Simulation summary

Calculations on P21/c Hf0.5Zr0.5O2 with 6.25% of the cations replaced by Ce (lattice-matched to the polar phase's (001) plane under -2% biaxial strain, own minimum-energy orientation, cation disorder from a single Hf15Zr15Ce2O64 SQS) with r²SCAN+rVV10 yield an effective coordination number (ECN) of Ce of 6.6, an average bond length lav of Ce of 2.229 Å, an effective coordination number (ECN) of Hf of 6.6, an average bond length lav of Hf of 2.112 Å, an effective coordination number (ECN) of Zr of 6.6 and an average bond length lav of Zr of 2.125 Å. With r²SCAN+rVV10, we obtain for Ce-substituted Pca2₁ HfO2, 6.25% of cation sites (lattice-matched to the polar phase's (111) plane under -1% biaxial strain, own minimum-energy orientation, cation disorder from a single Hf30Ce2O64 SQS) an effective coordination number (ECN) of Ce of 6.7, an average bond length lav of Ce of 2.255 Å, an effective coordination number (ECN) of Hf of 6.8, an average bond length lav of Hf of 2.128 Å, an effective coordination number (ECN) of O of 3.4 and an average bond length lav of O of 2.132 Å. Calculations on tetragonal (P42/nmc) ZrO2 with Ce on 12.5% of the cation sites, with the dopants filling adjacent cation planes in turn, normal to the polar phase's a axis (stress-free, Zr28Ce4O64 cell) with r²SCAN+rVV10 yield an effective coordination number (ECN) of Ce of 7.3, an average bond length lav of Ce of 2.281 Å, an effective coordination number (ECN) of Zr of 6.8, an average bond length lav of Zr of 2.166 Å, an effective coordination number (ECN) of O of 3.4 and an average bond length lav of O of 2.177 Å.